Computed values

- trigonal Ta4Cr2C3 (space group P3m1, no. 156): r²SCAN (remark: doubtful: the average over energy may be far from the value at the Fermi level itself, and can even change the other way) electronic density of states near the Fermi level (within about 0.2 eV) 0.383 states/eV per atom
- tetragonal IrMn8 (space group I4/mmm, no. 139), lattice parameters set to IrNi8 values: HSEsol calculated band gap Eg 0.00 eV
- trigonal B6NP4As (space group P3m1, no. 156), at a pressure of 10 GPa: HSE06 unit-cell edge length a 3.074 Å, c-axis lattice parameter 15.28 Å, calculated density 3.687 g/cm3, average nearest-neighbour interatomic distance 1.844 Å, minimum distance from N to its nearest neighbors 1.582 Å, distance from N to its farthest first-shell neighbor 1.582 Å
- trigonal TiWS2Se2 (space group P-3m1, no. 164): HLE17 electronic density of states near the Fermi level (within about 0.4 eV) 0.348 states/eV per atom
- C2H12B2N2 (space group P21/c), at 6 GPa: HSE06+D3 calculated band gap Eg 7.59 eV
- rhombohedral ordered GeS0.25Se0.25Te0.5 (space group R3m, no. 160), R3m ordering, 40% unlike pairs: PBEsol energy relative to the R3m ordering with 20% unlike pairs -1.859 meV/atom
- monoclinic ordered In0.5Ga0.5Al2NP2 (space group Cm, no. 8): r²SCAN calculated direct band gap 1.164 eV
- ScMn2B6 (space group Immm), spins alternating (110) planes: LDA calculated band gap Eg 0.00 eV
- trigonal CaGe2S3 (space group P-3m1, no. 164): HISS C13 45.14 GPa, C33 119.5 GPa, C44 60.57 GPa, Voigt-Reuss-Hill Poisson ratio ν_VRH 0.218, longitudinal sound velocity vl (polycrystalline) 5.969 km s⁻¹, speed of sound (shear waves, polycrystal) 3.582 km s⁻¹
- orthorhombic Ru4Ni (space group Immm, no. 71): r²SCAN atomic volume 13.1 Å^3/atom
- 36H-silicon carbide: r2SCAN+D4 CBM effective mass 0.49 m_e [observed: SiC (alpha, wurtzite, P63mc): electron mass 0.6 m_e (300 K)]
- rhombohedral Hf5Ga2C3 (space group R-3m, no. 166): r²SCAN formation energy -0.97 eV atom⁻¹
- Li7TaO6 (space group R3), +3% shear strain between [11-20] and [1-100]: r²SCAN calculated band gap Eg 4.97 eV
- PdPbCl6 (space group R-3m): rev-vdW-DF2 formation energy -0.79 eV atom⁻¹
- monoclinic Cr5NiS8 (space group P2/m, no. 10): PBEsol atomic volume 15.2 Å^3/atom
- cubic Cs2RbCoO6 (space group Fm-3m, no. 225): LDA (remark: doubtful: the run may have ended in a false, metastable or unconverged electronic or spin state) electronic density of states near the Fermi level (within about 0.2 eV) 1.504 states/eV per atom, spin polarization near the Fermi level -11.63 %, highest spin moment of any atom 1.709 Bohr magnetons